DFT results

| formula | space group | system | functional | remark | result |
|---|---|---|---|---|---|
| LuRu | Pm-3m | - | RPBE | not checked against measurements | ρ₀λ product (constant mean free path approximation) 6.93 ×10⁻¹⁶ Ω m² |
| zinc-blende Ge0.5Si0.5 | - | Re_Si, chemical potentials referenced to the elemental phases | rev-vdW-DF2 with HSE06 band edges | not checked against measurements | formation energy with the Fermi level at midgap 3.24 eV; favoured charge state with the Fermi energy at the middle of the band gap -1 e |